First-principles data

According to r²SCAN ΔSCF, a Ga atom (neighbours O at 1.78, 1.86, 1.88 and 1.93 Å; nearest metal Zn at 2.75 Å) in low-density a-InGaZnO4 model with ρ = 5.24 g·cm⁻³ (defect-free, quenched sample 8) (remark: not checked against measurements; a learned potential made the glass) has a ΔEB(Ga 2p) with respect to the pristine-film Ga average of -0.09 eV.